First-principles data

We ran r2SCAN on an O atom (bonded to 2 In and 1 Zn; 3.80 Å from the defect) at an O vacancy holding two H (charge +2; as one H on metal and a hydroxyl; the missing O was bonded to 2 In and 2 Zn; nearest metals In at 1.9 Å, In at 2.1 Å, Zn at 2.4 Å, Zn at 3.1 Å and Ga at 3.6 Å) in amorphous InGaZnO4 of low density (5.53 g/cm³) (remark: not checked against measurements; a learned potential made the glass; without the cell's charged background, about 0.2 eV higher per unit of positive charge; with the core hole its sign may differ) and found that its initial-state O 1s binding-energy shift (relative to its element's mean in the defect-free film) is -0.25 eV and its initial-state O 1s binding-energy shift (relative to the same atom without the defect) is 0.20 eV.